First-principles data

## orthorhombic Y3Ge5, (010)-oriented surface
DFT (r2SCAN) results
surface formation energy: 0.82 J/m^2

## Dy2Ge2O7 in Fd-3m, (110) surface
DFT (r2SCAN) results
remark: may be polar
surface formation energy: 1.69 J/m^2

## Mo3Ta2Mg2N8 in Cmcm, orthorhombic, (110)-oriented surface
DFT (r2SCAN) results
remark: may be polar
surface formation energy: 2.68 J/m^2

## ThLaB4C2 in R-3m, rhombohedral, (10-17)-oriented surface
DFT (r2SCAN) results
surface formation energy: 1.58 J/m^2